Simulation summary

| Crystal | Theory | Remark | Work of separation [J m-2] |
|---|---|---|---|
| Ir2P(100) (Fm-3m) on top of ZnTe(100) (F-43m) | r2SCAN+rVV10 | this method failed a lab check: work of separation | 2.45 |
| Im-3m W(110) on Pm-3m SrTiO3(110) | r2SCAN+rVV10 | this method failed a lab check: work of separation | 2.00 |